When the reaction O-H* + Hf(NMe2)4 → O-Hf(NMe2)3* + HNMe2 (Hf(NMe2)4 = tetrakis(dimethylamido)hafnium) at a full inhibitor layer of p-toluidine (bound by toluidine + OH* → C7H8N* + H2O; 4.2 per nm²), less one molecule per cell, on amorphous HfO2 with 6.7 OH per nm² (1.19 nm² cell, gas at 10 Pa) is calculated with transition-state theory on ωB97M-V//r²SCAN+rVV10 (remark: not checked against measurements; from a constrained structure, not a true saddle; one patch of a glass that a learned potential made; with estimated vibrations), the log10 of the net rate per site in s⁻¹, ignoring competing reactions (150 °C) is -25.4, the log10 of the net rate per site in s⁻¹, ignoring competing reactions (250 °C) is -21.6 and the log10 of the net rate per site in s⁻¹, ignoring competing reactions (350 °C) is -18.9.